DFT results

1. cubic Mo3Al [Fm-3m]: PET-OMat-S (machine-learned potential) (remark: without LO-TO splitting) highest-frequency Γ mode without LO–TO splitting 320 cm^-1
2. Hf6CN2 [P-31m], -0.5% biaxial strain in the (10-10) plane: PBEsol electronic density of states near the Fermi level (within about 0.2 eV) 0.864 states/eV per atom, energy difference ΔE with respect to the unstrained lattice 0.947 meV atom⁻¹, average in-plane stress (σ_xx + σ_yy)/2 (tensile > 0) -1.987 GPa
3. Cd3BeS2Te2 [Pm]: MACE-MPA-0 (machine-learned potential) lowest zone-center optical phonon frequency (negative if imaginary) 34.16 cm^-1
4. monoclinic Y2C3N6 [C2/m], biaxial ε_∥ = +2.4%, (001) plane: PBEsol energy difference ΔE with respect to the unstrained lattice 6.812 meV atom⁻¹, average in-plane stress (σ_xx + σ_yy)/2 (tensile > 0) 3.704 GPa